{"compound": "α-cristobalite SiO2 cut along the (101) plane and hydroxylated to 4.9 Q³ Si–OH groups per nm²", "system": "etch step (*O)2(*S)SiF + HF(g) + NH3(g) → (*O)2SiF2 + *SH + NH3(g) (HF breaking the Si-S back bond, with NH3 as the proton's relay; S in place of one of the site's O neighbours), 1.63 nm² cell", "method": "HSE06-D3(BJ)//r2SCAN+rVV10 with a CCSD(T) cluster correction", "remark": "not checked against measurements", "overall reaction energy (isolated reactants to isolated products) [eV]": -0.13, "E(adsorbed products) − E(separated reactants) [eV]": -0.84, "desorption energy E_des of the volatile product [eV]": 0.72}